Q: What does SevenNet-l3i5 (machine-learned potential) give for Ti2TaN3 (space group Immm)?
A: The heat of formation is -1.53 eV/atom.

Task: estimate the DFT-PBEsol result for LuY (space group R-3m).
Answer: heat of formation 0.04 eV/atom

Task: estimate the PET-MAD-S 1.6 (machine-learned potential) result for Tl2BC2 (space group I4/mmm).
Answer: heat of formation 1.12 eV/atom

Q: What does revPBE give for Ta3Ga (space group Cmmm) (remark: doubtful: it includes the strain energy of another functional's geometry)?
A: The heat of formation is -0.06 eV/atom.

Q: What does AM05 give for Ta3NbWMo3 (space group Cmm2)?
A: The heat of formation is -0.08 eV/atom.

Task: estimate the DFT-PBEsol result for WCoGe2Si2 (space group P4/mmm).
Answer: heat of formation -0.13 eV/atom

Q: What does PW91 give for HfSSe (space group R3m) (remark: doubtful: it includes the strain energy of another functional's geometry)?
A: The heat of formation is -1.27 eV/atom.

Q: What does optB88-vdW give for AlGa3P3As (space group Cm)?
A: The heat of formation is -0.47 eV/atom.